Simulation summary

According to r2SCAN-D4/SMD//B3LYP-D4, the aqueous cleavage of the Si-B bond of SiH2(OH)-BH3⁻ (a cluster model of boron-doped silicon) by HF2⁻ (extra explicit H2O: 3, etchant: 1 mol/L, pathway: direct, no adduct) (remark: this method missed its lab check; continuum solvation is poor at so high a charge) has a largest free energy barrier at 25 °C measured from the reactants or any preceding minimum of 95.6 kJ/mol and a log10 k (Eyring, per bond, k in s⁻¹, 25 °C, 1 M etchant) of -4.0.

At the ωB97M-V/C-PCM//B3LYP-D4 level, Si–Si bond breaking by HF attack on Si(SiH3)3-SiH3 in water (cluster model for Si) (associative attack at 1 molar etchant, with 3 more water molecules included explicitly) (remark: this method missed its lab check) shows a largest free energy barrier at 25 °C measured from the reactants or any preceding minimum of 158.4 kJ/mol and a log10 k (Eyring, per bond, k in s⁻¹, 25 °C, 1 M etchant) of -15.0.

According to ωB97M-V/C-PCM//B3LYP-D4, the oxidative attack of CH3C(O)OOH on the Ge–H bond of the SiGe model cluster Ge(SiH3)F2-H in aqueous solution (extra explicit H2O: 3, etchant: 1 mol/L, path: alternative to lowest found, mechanism: multistep oxidation) (remark: this method missed its lab check; rough, as a constrained structure stands in for a saddle; probably too high, as this functional overestimates saddles with a long O-O bond; ωB97M-V's barriers for Ge and SiGe are far above those from measured etch rates) has a largest free energy barrier at 25 °C measured from the reactants or any preceding minimum of 139.3 kJ/mol.

At the ωB97M-V/C-PCM//B3LYP-D4 level, Si–O scission (cluster: Si(OSiH3)(CH3)2-OSiH3, model for: low-k OSG, etchant: HF, solvent: water) (associative attack at 1 molar etchant, with 3 more water molecules included explicitly) (remark: this method missed its lab check) shows a largest free energy barrier at 25 °C measured from the reactants or any preceding minimum of 101.1 kJ/mol and a log10 k (Eyring, per bond, k in s⁻¹, 25 °C, 1 M etchant) of -4.9.

At the r2SCAN-D4/SMD//B3LYP-D4 level, H3O⁺-assisted hydrolysis of Ti(OH)3–OTi(OH)3 (a cluster mimicking TiO2) at the Ti–O bond in water (explicit solvation by 3 extra waters, 1 molar etchant, hydrolytic mechanism) (remark: this method missed its lab check; the metal has fewer neighbors than in many solids, so may react far more easily than its film; the metal may hold too few waters; ωB97M-V's barriers on metals are below measured ones; forms with a further bridge, which can be much lower, were left out) shows a largest free energy barrier at 25 °C measured from the reactants or any preceding minimum of 38.1 kJ/mol and a log10 k (Eyring, per bond, k in s⁻¹, 25 °C, 1 M etchant) of 6.1.

At the ωB97M-V/C-PCM//B3LYP-D4 level, GeH(SiH3)2-H + HF2⁻ (aqueous Ge-H cleavage, SiGe cluster model) (extra explicit H2O: 3, etchant: 1 mol/L, pathway: direct, no adduct) (remark: this method missed its lab check; ωB97M-V's barriers for Ge and SiGe are far above those from measured etch rates) shows a largest free energy barrier at 25 °C measured from the reactants or any preceding minimum of 139.7 kJ/mol and a log10 k (Eyring, per bond, k in s⁻¹, 25 °C, 1 M etchant) of -11.7.

According to PBE0-D3(BJ)/SMD//B3LYP-D4, the aqueous cleavage of the Si-O bond of Si(OSiH3)2(OH)-OSiH3 (a cluster model of SiO2) by H3PO4 with H3O⁺ (3 further explicit waters, etchant at 1 mol/L, its parts already together, associative path) (remark: this method missed its lab check) has a largest free energy barrier at 25 °C measured from the reactants or any preceding minimum of 68.6 kJ/mol and a log10(k_Eyring/s⁻¹) per bond at 25 °C with 1 mol/L pre-associated etchant of 0.8.

According to r2SCAN-D4/SMD//B3LYP-D4, the aqueous cleavage of the Si-H bond of SiH(SiH3)2-H (a cluster model of silicon) by HF with acetic acid (3 further explicit waters, etchant at 1 mol/L, its parts already together, associative path) (remark: this method missed its lab check) has a largest free energy barrier at 25 °C measured from the reactants or any preceding minimum of 79.6 kJ/mol and a log10(k_Eyring/s⁻¹) per bond at 25 °C with 1 mol/L pre-associated etchant of -1.2.

At the LC-ωPBE-D3(BJ)/SMD//B3LYP-D4 level, the aqueous cleavage of the Ge-Si bond of Ge(OSiH3)2(SiH3)-SiH3 (a cluster model of SiGe under its native oxide) by HF (3 additional explicit H₂O, etchant at 1 mol L⁻¹, alternative pathway (direct, no adduct) rather than the lowest found) (remark: this method missed its lab check; ωB97M-V's barriers for Ge and SiGe are far above those from measured etch rates) shows a largest free energy barrier at 25 °C measured from the reactants or any preceding minimum of 164.2 kJ/mol.

At the ωB97M-V/C-PCM//B3LYP-D4 level, the aqueous cleavage of the Si-Si bond of SiH3-SiH3 (a cluster model of silicon) by water (helped by NH3) (associative attack at 1 molar etchant, with 3 more water molecules included explicitly) (remark: this method missed its lab check) shows a largest free energy barrier at 25 °C measured from the reactants or any preceding minimum of 83.6 kJ/mol and a log10 k (Eyring, per bond, k in s⁻¹, 25 °C, 1 M etchant) of -1.9.

At the ωB97M-V/SMD//B3LYP-D4 level, H3O⁺-assisted hydrolysis of Ga(OH)2(H2O)–AsH2 (a cluster mimicking GaAs) at the Ga–As bond in water (explicit solvation by 3 extra waters, 1 molar etchant, hydrolytic mechanism) (remark: this method missed its lab check; the metal has fewer neighbors than in many solids, so may react far more easily than its film; the metal may hold too few waters; ωB97M-V's barriers on metals are below measured ones) shows a largest free energy barrier at 25 °C measured from the reactants or any preceding minimum of 73.2 kJ/mol and a log10 k (Eyring, per bond, k in s⁻¹, 25 °C, 1 M etchant) of 0.0.

According to PBE0-D3(BJ)/SMD//B3LYP-D4, the H2SO4-assisted Si(NHSiH3)2F-NHSiH3 + H2O reaction (aqueous Si–N cleavage, silicon nitride cluster model) (3 extra explicit H2O, [preassociated etchant] = 1 M, associative mechanism) (remark: this method missed its lab check; ωB97M-V's Si-N barriers are far below those from measured etch rates) has a Gibbs free energy of activation ΔG‡ at 25 °C for the greatest climb from the reactants or any previously reached minimum (whether or not on the path) of 62.4 kJ/mol and a log10(k_Eyring/s⁻¹) per bond at 25 °C with 1 mol/L pre-associated etchant of 1.9.